DFT results

r²SCAN+rVV10 predicts that C₀.₃₉N₀.₃₁Si₀.₃ glass (2.971 g/cm3) (remark: a learned potential made the glass) has an E of 280 GPa, a mean coordination number of 3.43, an average bond length d_avg of 1.682 Å, an E_form of -0.262 eV atom⁻¹ and a mean normal stress (positive in compression) of 3.2 GPa.